Simulation summary

neutral Si atom interacting with a neutral Cr atom in vacuum, lowest electronic state found; scalar-relativistic r2SCAN; energy of the HOMO with the atoms 0.15 Å apart -8.08 eV; energy of the HOMO with the atoms 0.2 Å apart -6.73 eV; energy of the HOMO with the atoms 0.25 Å apart -5.74 eV; energy of the HOMO with the atoms 0.3 Å apart -4.80 eV; energy of the HOMO with the atoms 0.35 Å apart -4.51 eV; energy of the HOMO with the atoms 0.4 Å apart -5.09 eV
gas-phase reaction Si(NHtBu)(NMe2)3 → Si(NMe2)3 + NHtBu; a collision-limit estimate on ωB97M(2)//PBE0-D3(BJ) (remark: not checked against measurements); upper-limit estimate of log10(k$_∞$ / s⁻¹) at T = 200 °C -27.4; upper-limit estimate of log10(k$_∞$ / s⁻¹) at T = 300 °C -18.9; upper-limit estimate of log10(k$_∞$ / s⁻¹) at T = 400 °C -12.9